## the reaction Rh(Cp)* → Rh(cyclo[CCHCHCHCH])* + H* on Al/Rh-terminated RhAl(110)
harmonic transition-state theory on optB88-vdW//rev-vdW-DF2 results
remark: the same calculation in rev-vdW-DF2 missed its lab check on barriers
log10 of the forward rate constant in s⁻¹ at 200 °C: -1.7
log10 of the forward rate constant in s⁻¹ at 300 °C: 0.8
log10 of the forward rate constant in s⁻¹ at 400 °C: 2.5
300 °C reverse rate constant per site at unit coverages, log10(k/s⁻¹): 7.6

## reaction Mo(N(CH3)2)* + O* → Mo(CH3NCH2)* + OH* on Mo(111)
harmonic transition-state theory on rev-vdW-DF2 results
remark: this method missed its lab check on barriers
log₁₀(k1/s⁻¹), forward step, per site with θ = 1 for each adsorbed reactant, T = 200 °C: 2.8
log₁₀(k1/s⁻¹), forward step, per site with θ = 1 for each adsorbed reactant, T = 300 °C: 4.5
log₁₀(k1/s⁻¹), forward step, per site with θ = 1 for each adsorbed reactant, T = 400 °C: 5.7
300 °C reverse rate constant per site at unit coverages, log10(k/s⁻¹): 9.3

## the reaction SiHBr* → SiH* + Br* on Si-terminated ZrSi2(021) (axes c < a < b)
harmonic transition-state theory on RPBE//rev-vdW-DF2 results
log10 of the forward rate constant in s⁻¹ at 200 °C: 7.9
log10 of the forward rate constant in s⁻¹ at 300 °C: 8.7
log10 of the forward rate constant in s⁻¹ at 400 °C: 9.3
300 °C reverse rate constant per site at unit coverages, log10(k/s⁻¹): 2.9

## H2* + O* → OH* + H* on Ru(0001)
harmonic transition-state theory on rev-vdW-DF2 results
remark: this method missed its lab check on barriers
log₁₀(k1/s⁻¹), forward step, per site with θ = 1 for each adsorbed reactant, T = 200 °C: 1.0
log₁₀(k1/s⁻¹), forward step, per site with θ = 1 for each adsorbed reactant, T = 300 °C: 3.0
log₁₀(k1/s⁻¹), forward step, per site with θ = 1 for each adsorbed reactant, T = 400 °C: 4.4
300 °C reverse rate constant per site at unit coverages, log10(k/s⁻¹): 4.1

## the reaction cyclo[CH2CH2CH2CH2CHCH]* → cyclo[CH2CH2CH2CHCHCH]* + H* on Si-terminated C54-TiSi2(111)
harmonic transition-state theory on RPBE//rev-vdW-DF2 results
remark: the reactant is unbound in this method, so this means little
log10 of the forward rate constant in s⁻¹ at 200 °C: 4.5
log10 of the forward rate constant in s⁻¹ at 300 °C: 6.2
log10 of the forward rate constant in s⁻¹ at 400 °C: 7.3

## elementary step SiClOH* → OH* + SiCl* on the Ru/Si-terminated (110) surface of RuSi in the CsCl structure type
harmonic transition-state theory on rev-vdW-DF2 results
remark: this method missed its lab check on barriers
log10 of the forward rate constant in s⁻¹ at 200 °C: -0.4
log10 of the forward rate constant in s⁻¹ at 300 °C: 1.8
log10 of the forward rate constant in s⁻¹ at 400 °C: 3.4
300 °C reverse rate constant per site at unit coverages, log10(k/s⁻¹): 8.5

## the reaction Si(CH3)(N(C(CH3)(NCH(CH3)2))(CH(CH3)2))* → iPr-amd* + SiCH3* on Cu(111), iPr-amd: N,N'-diisopropylacetamidinate
harmonic transition-state theory on rev-vdW-DF2 results
remark: this method missed its lab check on barriers
log10 of the forward rate constant in s⁻¹ at 200 °C: 6.9
log10 of the forward rate constant in s⁻¹ at 300 °C: 7.8
log10 of the forward rate constant in s⁻¹ at 400 °C: 8.4
300 °C reverse rate constant per site at unit coverages, log10(k/s⁻¹): 8.9

## decomposition of adsorbed Al(CH3CH(CH2)CH3)3Cl to adsorbed Al(CH3CH(CH2)CH3)3 and adsorbed Cl on IrAl(110) terminated by both Al and Ir
harmonic transition-state theory on optB88-vdW//rev-vdW-DF2 results
remark: the same calculation in rev-vdW-DF2 missed its lab check on barriers; a bond is so stretched that an adsorbate may be little more than its pieces; the barrier may be far too high, as the path may not begin at the reactant's lowest pose; only an estimate, as no saddle converged
log10 of the forward rate constant in s⁻¹ at 200 °C: 5.1
log10 of the forward rate constant in s⁻¹ at 300 °C: 6.3
log10 of the forward rate constant in s⁻¹ at 400 °C: 7.1

## conversion of the ring species cyclo[C(CH3)CH2CH2CH2CH2]* to cyclo[C(CH3)CH2CH2CH2CH]* with release of H* onto Rh(211)
harmonic transition-state theory on rev-vdW-DF2 results
remark: this method missed its lab check on barriers
log10 of the forward rate constant in s⁻¹ at 200 °C: 13.0
log10 of the forward rate constant in s⁻¹ at 300 °C: 13.1
log10 of the forward rate constant in s⁻¹ at 400 °C: 13.1
300 °C reverse rate constant per site at unit coverages, log10(k/s⁻¹): 6.5

## the reaction AlF* → Al* + F* on Al/Co-terminated CoAl(110)
harmonic transition-state theory on rev-vdW-DF2 results
remark: this method missed its lab check on barriers
log10 of the forward rate constant in s⁻¹ at 200 °C: -2.9
log10 of the forward rate constant in s⁻¹ at 300 °C: -0.2
log10 of the forward rate constant in s⁻¹ at 400 °C: 1.7
300 °C reverse rate constant per site at unit coverages, log10(k/s⁻¹): 12.0
log10 of the probability of reaction per surface impingement from the gas at 300 °C: 0.0

## surface reaction CHCHO_ads → HCO_ads + CH_ads over Ir(211)
harmonic transition-state theory on r2SCAN+rVV10//rev-vdW-DF2 results
remark: the same calculation in rev-vdW-DF2 missed its lab check on barriers
log10 of the forward rate constant in s⁻¹ at 200 °C: 2.7
log10 of the forward rate constant in s⁻¹ at 300 °C: 4.5
log10 of the forward rate constant in s⁻¹ at 400 °C: 5.7
300 °C reverse rate constant per site at unit coverages, log10(k/s⁻¹): -1.1

## reaction C6H6* → cyclo[CCHCHCHCHCH]* + H* on N/Ti-terminated TiN(100)
harmonic transition-state theory on r2SCAN+rVV10//rev-vdW-DF2 results
remark: the same calculation in rev-vdW-DF2 missed its lab check on barriers
log10 of the forward rate constant in s⁻¹ at 200 °C: -2.9
log10 of the forward rate constant in s⁻¹ at 300 °C: -0.2
log10 of the forward rate constant in s⁻¹ at 400 °C: 1.7
300 °C reverse rate constant per site at unit coverages, log10(k/s⁻¹): 6.7
log10 of the probability of reaction per surface impingement from the gas at 300 °C: -9.1

## the reaction SiHCl* → SiH* + Cl* on Mo/Si-terminated tetragonal MoSi2(110)
harmonic transition-state theory on RPBE//rev-vdW-DF2 results
log10 of the forward rate constant in s⁻¹ at 200 °C: 9.9
log10 of the forward rate constant in s⁻¹ at 300 °C: 10.4
log10 of the forward rate constant in s⁻¹ at 400 °C: 10.8
300 °C reverse rate constant per site at unit coverages, log10(k/s⁻¹): 8.5

## H-transfer step from adsorbed CH2C(C)C to the Ni(111) surface, CH2C(C)C* → CHC(C)C* + H*
harmonic transition-state theory on rev-vdW-DF2 results
remark: this method missed its lab check on barriers
log10 of the forward rate constant in s⁻¹ at 200 °C: 4.1
log10 of the forward rate constant in s⁻¹ at 300 °C: 5.6
log10 of the forward rate constant in s⁻¹ at 400 °C: 6.7
300 °C reverse rate constant per site at unit coverages, log10(k/s⁻¹): 8.6

## surface reaction Al(C2H5)2Cl_ads → Al(C2H5)Cl_ads + C2H5_ads at the Al/Sc-terminated (111) surface of Al3Sc
harmonic transition-state theory on optB88-vdW//rev-vdW-DF2 results
remark: the same calculation in rev-vdW-DF2 missed its lab check on barriers
log10 of the forward rate constant in s⁻¹ at 200 °C: 6.3
log10 of the forward rate constant in s⁻¹ at 300 °C: 7.3
log10 of the forward rate constant in s⁻¹ at 400 °C: 8.1
300 °C reverse rate constant per site at unit coverages, log10(k/s⁻¹): 7.8
log10 of the probability of reaction per surface impingement from the gas at 300 °C: 0.0

## SiBr3CH3* → SiBr2CH3* + Br* on Si-terminated TiSi(210) (b < c < a)
harmonic transition-state theory on optB88-vdW//rev-vdW-DF2 results
remark: the same calculation in rev-vdW-DF2 missed its lab check on barriers
log10 of the forward rate constant in s⁻¹ at 200 °C: 10.4
log10 of the forward rate constant in s⁻¹ at 300 °C: 10.8
log10 of the forward rate constant in s⁻¹ at 400 °C: 11.0
300 °C reverse rate constant per site at unit coverages, log10(k/s⁻¹): -3.9
log10 of the probability of reaction per surface impingement from the gas at 300 °C: 0.0